Q: What does M06-SX give for LiYAuGa (F-43m)?
A: The theoretical minimum direct band gap is 1.395 eV.

Task: estimate the SCAN+rVV10 result for HfZrPtSe6 (P3m1) (+3.38% shear strain between [11-20] and [1-100]).
Answer: total energy per atom referenced to zero strain 4.572 meV atom⁻¹ and shear stress 1.789 GPa

Task: estimate the HSE06 hybrid DFT result for ordered MgSb0.25As1.75 (P1).
Answer: theoretical energy band gap 1.6 eV

Q: What does PET-MAD-S 1.6 (machine-learned potential) give for Al5N2As3 (R3m)?
A: The formation energy from the elements is -0.6 eV/atom.

Task: estimate the HSE03 result for CdSnSSe (R-3m).
Answer: theoretical energy band gap 0.5 eV

Task: estimate the MGGAC result for ordered K1.5Na0.5Te (P-4m2).
Answer: effective mass of electrons 0.34 m_0

Task: estimate the r²SCAN+rVV10 result for ordered MgMnSi0.75Ge0.25 (I4mm) (remark: not the ground state).
Answer: density of states within about 0.4 eV of the Fermi energy 0.503 states/eV per atom, DOS spin polarization near E_F -17.84 % and highest spin magnetic moment among all atomic sites 2.616 Bohr magnetons

Task: estimate the rVV10 result for ordered GaTe0.5Se0.5 (P-6m2) (+2.4% uniaxial strain along [11-20], other dimensions held) (remark: without LO-TO splitting).
Answer: highest-frequency Γ mode without LO–TO splitting 270 cm^-1

Q: What does r2SCAN meta-GGA give for ordered Mg0.5Cd0.5Sc4Zr (I4/mmm) (+0.8% biaxial strain in the (110) plane) (remark: without LO-TO splitting)?
A: The highest-frequency Γ mode without LO–TO splitting is 261 cm^-1.

Q: What does r²SCAN+D3(BJ)-ATM give for TiMo3 (Immm)?
A: The density of states within about 0.2 eV of the Fermi energy is 0.615 states/eV per atom, the mean carrier speed at the Fermi energy is 5.213 10⁵ m/s, the isotropically averaged Drude plasma energy is 6.263 eV and the orientation-averaged ρλ product is 8.464 10⁻¹⁶ Ω m².

Task: estimate the PET-OMat-S (machine-learned potential) result for TiCr3Al2 (P4/mmm).
Answer: single-crystal elastic constant C44 88.64 GPa, polycrystalline Poisson's ratio ν (Hill average) 0.215, polycrystalline longitudinal sound velocity 6.106 km s⁻¹, transverse sound velocity v_t of the polycrystalline aggregate 3.678 km s⁻¹ and Debye temperature derived from elastic moduli 499.4 K

Task: estimate the DFT (PBEsol) result for ordered Mg0.2Cd0.8Te (I-4m2).
Answer: effective mass of electrons 0.08 m_0

Q: What does WC give for NbO (Pm-3m)?
A: The density of states within about 0.2 eV of the Fermi energy is 0.375 states/eV per atom.

Task: estimate the PBEsol+DMFT result for VAu2 (I4/mmm) (remark: not the ground state).
Answer: theoretical energy band gap 0.0 eV

Q: What does SOGGA give for Pd4AuSn (C2/m) (-1.5% uniaxial strain along [001])?
A: The density of states within about 0.2 eV of the Fermi energy is 0.433 states/eV per atom, the total energy per atom referenced to zero strain is 1.743 meV atom⁻¹ and the uniaxial normal stress (compression negative) is -2.410 GPa.

Q: What does HSE06 hybrid DFT give for MgZn2Hg3Se4Te2 (Cm)?
A: The theoretical energy band gap is 1.1 eV.